r2SCAN meta-GGA run on interstitial H at the coincidence interface of Al-terminated θ-CuAl2(001) with TiN(001), one solute per 0.72 nm² of interface, lattice-matched at 1:4 surface cells with a 0° twist, mismatch strain of 0.3% and 0.3% taken up by TiN (remark: not checked against measurements; an idealized interface, with no sites tried inside the TiN) finished: free-surface segregation energy (interstitial, bulk CuAl2 reference, solute on the CuAl2 fracture face, negative = binding) = -0.40 eV
r2SCAN meta-GGA run on interstitial F at the metastable form of the coincidence interface of Al-terminated θ-CuAl2(001) with N-terminated WC-type TaN(0001), one solute per 1.08 nm² of interface, lattice-matched at 3:15 surface cells with a 15° twist, mismatch strain of 0.1% and -3.7% taken up by TaN (remark: not checked against measurements; an idealized interface, with no sites tried inside the TaN; the clean interface may be only metastable; a lower structure may exist; the fracture surfaces are metastable; a lower, rearranged form on a fracture surface isn't counted; the host has moments that may be an artifact; the conductor would break within itself first) finished: free-surface segregation energy from an interstitial site in bulk CuAl2 (negative if bound), solute on the TaN fracture surface = -2.36 eV
r2SCAN meta-GGA run on interstitial H at the coincidence interface of Al-terminated θ-CuAl2(001) with Ti(0001), one solute atom per 1.08 nm², with Ti strained 0.1% and -3.6% to fit a 3:15 surface-cell match at 15° rotation (remark: not checked against measurements; an idealized interface, with no sites tried inside the Ti; the partner has distorted; the host has moments that may be an artifact; the interface was relaxed in a higher electronic state; the conductor would break within itself first) finished: free-surface segregation energy from an interstitial site in bulk CuAl2 (negative if bound) (solute on the Ti fracture surface) = -1.91 eV